{"formula": "monoclinic In4Sb3PS4", "sg": "Cm", "xc": "BEEF-vdW", "remark": "doubtful: it includes the strain energy of another functional's geometry", "enthalpy of formation [eV per atom]": -0.31}
{"formula": "triclinic AuTl2I3Br2", "sg": "P-1", "xc": "DFT-PBEsol", "remark": "doubtful: the gap is so narrow that the bands may be inverted", "m_h* (harmonic average over directions) [mₑ]": 0.164}
{"formula": "orthorhombic Ga5N2P2As", "sg": "Imm2", "case": "under uniaxial strain of -1% in the [010] direction", "xc": "DFT (r2SCAN)", "conduction-band effective mass [mₑ]": 0.11}
{"formula": "monoclinic SnHgAg2S3Se", "sg": "Pm", "xc": "DFT (LDA)", "remark": "doubtful: it includes the strain energy of another functional's geometry", "relative energy vs. Cm ordering [meV per atom]": 73.17}
{"formula": "cubic AlIrTiSr", "sg": "F-43m", "xc": "DFT-PBEsol", "isotropic Poisson ratio (VRH)": 0.451}
{"formula": "cubic Cd2Ca6N", "sg": "Fm-3m", "case": "biaxial ε_∥ = +1%, (111) plane", "xc": "DFT (r2SCAN)", "computed electronic band gap [eV]": 0.00}
{"formula": "tetragonal Al2IrCoBe8", "sg": "P-4m2", "case": "at a pressure of 6 GPa", "xc": "DFT (r2SCAN)", "m_h* (harmonic average over directions) [mₑ]": 0.306, "median of the energy distribution of optical transitions [eV]": 3.092}
{"formula": "MgIn2SnN4", "sg": "I-42m", "case": "on the lattice of MgIn2GeN4", "xc": "DFT-PBEsol", "computed E_g (direct) [eV]": 0.581}
{"formula": "triclinic C28H24N2O4S4", "sg": "P-1", "case": "at a pressure of 0.5 GPa", "xc": "r2SCAN+D3(BJ)", "remark": "without LO-TO splitting", "ω_max(Γ) [cm-1]": 3232}
{"formula": "tetragonal Al4Cu3La2Mg", "sg": "P-4m2", "case": "-3.6% biaxial strain parallel to (100), zero out-of-plane strain", "xc": "DFT (r2SCAN)", "average DOS within approximately ±0.2 eV of the Fermi level [states/eV per atom]": 0.602, "strain-induced change in total energy [meV per atom]": 31.60, "half-trace of the in-plane stress tensor (compression negative) [GPa]": -7.779}
{"formula": "Zn5STe4", "sg": "I-4", "xc": "Stillinger-Weber (force field)", "remark": "without LO-TO splitting", "ω_max(Γ) [cm-1]": 413}
{"formula": "trigonal Cu5NiRh4", "sg": "P3m1", "case": "biaxial ε_∥ = +0.5%, (0001) plane", "xc": "PET-OMat-S (machine-learned potential)", "strain-induced change in total energy [meV per atom]": 0.710, "half-trace of the in-plane stress tensor (compression negative) [GPa]": 1.728}
{"formula": "orthorhombic Cd4PbSe5", "sg": "Imm2", "xc": "mTASK", "m_h* (harmonic average over directions) [mₑ]": 1.760}
{"formula": "Sn3Si3N8", "sg": "Pm", "xc": "DFT (r2SCAN)", "mean atomic volume [Å³ per atom]": 13.3}
{"formula": "orthorhombic SnAg2MgS4", "sg": "I222", "xc": "DFT-PBEsol", "conduction-band effective mass [mₑ]": 0.43}
{"formula": "tetragonal NbTi4N5", "sg": "I4/mmm", "xc": "SCAN+rVV10", "average DOS within approximately ±0.2 eV of the Fermi level [states/eV per atom]": 0.407}
{"formula": "tetragonal Pb3SnZn2Rh8Fe2", "sg": "I4/mmm", "case": "under uniaxial strain of +0.8% in the [001] direction", "xc": "hybrid DFT (HSE06)", "remark": "doubtful: the run may have ended in a false, metastable or unconverged electronic or spin state", "net spin moment [Bohr magnetons per atom]": 0.54}
{"formula": "orthorhombic HgLi2SiS2Se2", "sg": "Aem2", "xc": "DFT-PBEsol", "m_h* (harmonic average over directions) [mₑ]": 1.175, "relative energy vs. Fmm2 ordering [meV per atom]": 1.977}
{"formula": "monoclinic CdLiI3", "sg": "C2/m", "xc": "vdW-DF3-opt1", "m_h* (harmonic average over directions) [mₑ]": 0.775}
{"formula": "rhombohedral Ti3Y4O12", "sg": "R-3", "case": "in the La4Ti3O12 lattice", "xc": "hybrid DFT (HSE06)", "computed electronic band gap [eV]": 4.15}
{"formula": "triclinic AlPO2Se2", "sg": "P1", "xc": "hybrid DFT (HSE06)", "transverse elastic wave velocity in the polycrystal [km/s]": 2.444, "Θ_D (elastic) [K]": 288.1}
{"formula": "B19 TiPt", "sg": "Pmma", "xc": "RPA@r2SCAN", "enthalpy of formation [eV per atom]": -0.96}
{"formula": "trigonal TiWSi2C4", "sg": "P3m1", "case": "30% unlike-species pairs, P3m1 ordering", "xc": "DFT-PBEsol", "computed electronic band gap [eV]": 0.00}
{"formula": "rhombohedral Cu2AgNi3Sb2", "sg": "R3m", "xc": "MACE-MPA-0 (machine-learned potential)", "frequency of the lowest Γ-point optical mode (negative values denote imaginary frequencies) [cm-1]": 41.89}